Computed values

hexagonal Br2 F1 La1 (space group P63/mmc) / diffusion Monte Carlo on cohesion (with LDA's fixed nodes, against r2SCAN) / correction by diffusion Monte Carlo to the cohesive energy: 0.25 eV per atom
tetragonal beryllium phosphide (space group I41/acd) / diffusion Monte Carlo on cohesion (with LDA's fixed nodes, against r2SCAN+rVV10) / correction by diffusion Monte Carlo to the cohesive energy: -0.53 eV per atom
YScO3 (space group Pnma) / diffusion Monte Carlo on cohesion (with LDA's fixed nodes, against r2SCAN) / correction by diffusion Monte Carlo to the cohesive energy: 0.07 eV per atom
BeB2 (space group F-43m) / diffusion Monte Carlo on cohesion (with LDA's fixed nodes, against r2SCAN) / correction by diffusion Monte Carlo to the cohesive energy: -0.30 eV per atom